Simulation summary

PET-OMat-S (machine-learned potential) gives AgPt2Zn (P4/mmm, No. 123) a ΔEf of -0.3 eV atom⁻¹.